PBEsol ΔSCF on r²SCAN+rVV10 geometries predicts that a Cl atom (bonded to Al of the surface) of reacted SiH3Cl (split into SiH3 (on O) and Cl (on Al)) on clean α-Al2O3(0001) (coverage 0.73 per nm²) (remark: its lab check passed, but had no case like this; other products may be lower) has a core-level Cl 2p3/2 binding energy (from the vacuum level of the adsorbate-free surface, calibrated to one measured line) of 202.97 eV. HSE06 ΔSCF on r²SCAN+rVV10 geometries gives a Cl atom (in ClMoO2; bonded to Mo; accepting an H bond from O) of the adsorbed product of the step O-H* + MoO2Cl2 → O-MoO2Cl* + HCl on surface-hydroxylated m-ZrO2(001) (7.5 OH_br/nm²) (coverage 0.93 per nm²) (remark: its lab check passed, but had no case like this; the product may have lower forms) a core-level Cl 2p3/2 binding energy (from the vacuum level of the adsorbate-free surface, calibrated to one measured line) of 203.57 eV. r²SCAN ΔSCF on r²SCAN+rVV10 geometries predicts that a Cl atom (bonded to Si; one of 3 alike) of gaseous trichloro(propyl)silane (Si(nPr)Cl3) (isolated molecule) has a core-level Cl 2p3/2 binding energy (from the vacuum level, calibrated to one measured line) of 206.15 eV, a core-level Cl 2p3/2 binding-energy shift (relative to Cl bonded to H in gaseous HCl) of -1.24 eV, an initial-state part of the Cl 2p3/2 shift (relative to Cl bonded to H in gaseous HCl) of -0.05 eV and a final-state (screening) part of the Cl 2p3/2 shift (relative to Cl bonded to H in gaseous HCl) of -1.19 eV. r²SCAN ΔSCF on r²SCAN+rVV10 geometries predicts that a Cl atom (in ClH2Si; bonded to Si; accepting an H bond from O) of the adsorbed product of the step O-SiMe3* + SiH2Cl2 → O-SiH2Cl* + SiMe3Cl (earlier: SiMe3(NMe2) binds at O-H and loses NMe2 as HNMe2) on OH-terminated α-cristobalite SiO2(101) bearing 4.9 single Si–OH groups per square nanometer (coverage 0.61 per nm²) (remark: its lab check passed, but had no case like this; the product may have lower forms) has a core-level Cl 2p3/2 binding energy (from the vacuum level of the adsorbate-free surface, calibrated to one measured line) of 205.96 eV. RPBE ΔSCF on r²SCAN+rVV10 geometries gives a Cl atom (bonded to 3 Ir of the surface; one of 2 alike) of reacted SOCl2 (split into OS (on Ir) and 2 × Cl (on Ir)) on clean Ir(111) (coverage 0.98 per nm²) (remark: other products may be lower) a core-level Cl 2p3/2 binding energy (from the Fermi level, calibrated to one measured line) of 198.78 eV. HSE06 ΔSCF on r²SCAN+rVV10 geometries gives a Cl atom (bonded to Cu of the surface) of the adsorbed product of the step HfCl4 → HfCl3* + Cl* on bare Cu2O(111) (coverage 0.81 per nm²) (remark: its lab check passed, but had no case like this; another termination may be more stable; the surface is metastable, as it has a lower form; the product may have lower forms; less sure, as electrons probably drifted into a level that the hole pulls down) a core-level Cl 2p3/2 binding energy (from the vacuum level of the adsorbate-free surface, calibrated to one measured line) of 202.32 eV. HSE06 ΔSCF on r²SCAN+rVV10 geometries predicts that a Cl atom (bonded to Ti of the surface) of the adsorbed product of the step MoO2Cl2 → MoO2Cl* + Cl* on pristine anatase TiO2(101) (coverage 0.86 per nm²) (remark: its lab check passed, but had no case like this; the product may have lower forms) has a core-level Cl 2p3/2 binding energy (from the vacuum level of the adsorbate-free surface, calibrated to one measured line) of 203.21 eV. PBEsol ΔSCF on r²SCAN+rVV10 geometries gives a Cl atom (bonded to In) of intact adsorbed InCl3 on bare NiAl(110) (coverage 1.08 per nm²) (remark: its lab check passed, but had no case like this; a charge-transfer final state, so the main line may lie higher) a core-level Cl 2p3/2 binding energy (from the Fermi level, calibrated to one measured line) of 198.09 eV.